{"formula": "PtRe3S4Te4", "sg": "R3m, #160", "xc": "DFT (r2SCAN)", "energy of formation [eV/atom]": -0.4}